First-principles data

PBEsol run on LaYGa2Al2 [#164] finished: D(E) averaged from about 0.4 eV below to about 0.4 eV above EF = 0.629 states/eV per atom